Computed values

| Compound | Case | Method | Largest lasting moment of a d shell in the paramagnet [μB] | Largest instantaneous moment of a d shell [μB] | Mass enhancement of the quasiparticles |
|---|---|---|---|---|---|
| Cr$_{5}$Mn | (100) slab, approximately 13 Å thick, {100} in cubic notation | PBEsol+DMFT | 2.042 | 2.888 | 2.423 |